{"compound": "LaCuSe2", "space_group": "P3m1", "method": "HISS", "computed band gap by HISS [eV]": 2.47, "computed excess of the least direct gap over the band gap by HISS [eV]": 0.43}
{"compound": "Li3Ag5Si4P8", "space_group": "I-4c2", "method": "r2SCAN meta-GGA", "density [g/cm³]": 4.14, "energy above competing phases [meV/atom]": 49, "cohesive energy [eV/atom]": 3.50}